DFT results

| crystal | symmetry | case | method | remark | result |
|---|---|---|---|---|---|
| Re₂Mo₂S₅Te₂Se | Pm, #6 | - | r²SCAN+D3(BJ) | - | mass per unit volume 7.396 g/cc; average nearest-neighbor distance 2.440 Å; a 5.692 Å; b-axis lattice constant 3.216 Å; c-axis lattice parameter 12.99 Å; cell angle beta (conventional cell) 90.99 deg |
| Hf6VZn5 | Cmmm | - | SevenNet-0 (machine-learned potential) | - | atomic volume 18 Å³/atom |
| Cd5STe4 | Imm2 | (100) surface, 4.5 Å film | HSE | - | average nearest-neighbor distance 2.647 Å; slab thickness d between the centres of the outermost atoms 3.224 Å; minimum interatomic distance 2.461 Å |
| NiCo₆Ti₅ | C2/m, #12 | neutral Co monovacancy (V_Co) (next to 5 Co, 2 Ni and 6 Ti), 24-atom cell | HSE | - | DOS near E_F (about ±0.4 eV) 0.396 states/eV per atom |
| Sr3RhN3 | P63/m | (0001) surface, 13.1 Å film | r²SCAN+SOC | - | DOS near E_F (about ±0.2 eV) 0.804 states/eV per atom |
| GeSiC₃ | Imm2, #44 | - | GFN1-xTB (tight binding) | - | DOS near E_F (about ±0.4 eV) 0.190 states/eV per atom |
| Rh₂IrTa₃ | P4/mmm, #123 | - | GGA-PBEsol | - | calculated band-gap energy 0.0 eV |
| Ta2Mn3Ge | R-3m | neutral Ge vacancy, 24-atom cell | MGGAC | - | DOS near E_F (about ±0.4 eV) 0.839 states/eV per atom; spin polarization near E_F -9.67 %; total spin magnetic moment of the cell 22.97 μB; largest local spin magnetic moment μ_spin 2.732 μB |
| NiPt₂HfSi₄ | Pm, #6 | neutral Pt monovacancy (V_Pt) (10-fold site), 32-atom cell | GGA-PBEsol | - | DOS near E_F (about ±0.4 eV) 0.376 states/eV per atom |
| Sn₂S₂SeTe | Pm, #6 | - | r²SCAN+D3(BJ) | - | a 6.227 Å; b-axis lattice constant 3.826 Å; c-axis lattice parameter 6.601 Å; mass per unit volume 5.364 g/cc; average nearest-neighbor distance 2.672 Å; mean nearest-neighbour (NN) distance of tin for a coordination number of 6 2.704 Å |
| Ta5Mo | Cmmm | (010) surface, 20.8 Å film | r²SCAN+rVV10+SOC | - | E_vac − E_F 5.0 eV |
| Hf8Si | I4/mmm | (100) surface, 18.6 Å film | LDA | - | E_vac − E_F 3.2 eV |
| (100) Co₅Fe₂Si surface | Pbam, #55 | 7.2 Å film | r²SCAN | - | E_vac − E_F 4.3 eV |
| (110) Co₃MnB₂ surface | Fmm2, #42 | 5.4 Å film | MACE-MPA-0 (machine-learned potential) | - | surface energy γ 2.6 J/m^2 |
| RhIrTa | P6₃/mmc, #194 | - | HSE | - | DOS near E_F (about ±0.4 eV) 0.505 states/eV per atom |
| Hg₂GeSe₄ | I4̄, #82 | Ga substituting for Hg (Ga_Hg) (site 2 of 2), 1 in 10 | GGA-PBEsol | - | substitution energy E_sub -0.2 eV |
| (101̄0) GaHf₆P₂ surface | P6̄2m, #189 | 18.5 Å film | optB88-vdW | - | DOS near E_F (about ±0.2 eV) 0.649 states/eV per atom |
| SnGeS₂Se₂ | Cm, #8 | - | HSE06+D3 | doubtful: differences from other cells or methods may come from unequal k-meshes, smearings or other settings | orientationally averaged effective hole mass (harmonic average) 0.579 mₑ |
| IrRu₄Mn | Pm, #6 | - | PET-OMat-S (machine-learned potential) | - | ΔH_f 0.0 eV atom⁻¹ |
| Ga₄Zn₃Mg₂ | Fmmm, #69 | In substituting for Ga (In_Ga), 1 in 16 | r²SCAN+SOC | - | DOS near E_F (about ±0.4 eV) 0.320 states/eV per atom |
| MgMoN2 | P63/mmc | Ca substituting for Mg, 1 in 8 | rev-vdW-DF2 | doubtful: it includes the strain energy of another functional's geometry | substitution energy E_sub -0.1 eV |
| (101) GaZn₄Ca₅ surface | P4/mmm, #123 | 7.1 Å film | HSE | - | calculated band-gap energy 0.0 eV |
| (100) AgRaPoF surface | P4/nmm, #129 | 7.0 Å film | GGA-PBEsol | - | ionization potential 3.2 eV |
| (010) ordered CdSe₀.₅Te₀.₅ surface | Cm, #8 | 6.7 Å film | r²SCAN | - | surface energy γ 0.3 J/m^2 |